rVV10 run on GaIn3AsN2Sb in No. 8 (remark: doubtful: it includes the strain energy of another functional's geometry) finished: mixing enthalpy with respect to Cm In3GaAs3Sb and Cm In3GaN3Sb = -10.12 meV per atom